Simulation summary

Compound	Symmetry	Case	Method	Remark	Result
4H-Ag	P63/mmc	(0001) surface, 7.2 Å film	RPBE	-	density of states N(E) averaged over approximately EF ± 0.2 eV 0.306 states/eV per atom
bcc In	-	(110) surface plane, 13.4 Å thin film	PBE	doubtful	density of states N(E) averaged over approximately EF ± 0.2 eV 0.532 states/eV per atom
Ta2Si	-	slab model of the (101) surface, film thickness ~10 Å	PBEsol	-	density of states N(E) averaged over approximately EF ± 0.2 eV 0.834 states/eV per atom
IrSn4	Ccce	(110) surface, 8.5 Å film	r²SCAN	doubtful	density of states N(E) averaged over approximately EF ± 0.2 eV 0.435 states/eV per atom
WC-type NbN	P-6m2, #187	(11-20) surface plane, 7.4 Å thin film	LDA	-	density of states N(E) averaged over approximately EF ± 0.2 eV 0.589 states/eV per atom
MoWSi4	-	slab model of the (010) surface, film thickness ca. 8 Å, Miller indices {001} in the underlying tetragonal lattice, Al substitution at the outermost Si positions	LDA (VWN)	doubtful	density of states N(E) averaged over approximately EF ± 0.2 eV 0.751 states/eV per atom
PdCo4	Immm, #71	(010) surface plane, 7.1 Å thin film	PW91	-	density of states N(E) averaged over approximately EF ± 0.2 eV 1.224 states/eV per atom; electron spin polarization in an energy window around EF -76.85 %; maximum site-projected spin moment 1.922 μB
NiCoB2	P21/m	-	r²SCAN	-	density of states N(E) averaged over approximately EF ± 0.2 eV 0.437 states/eV per atom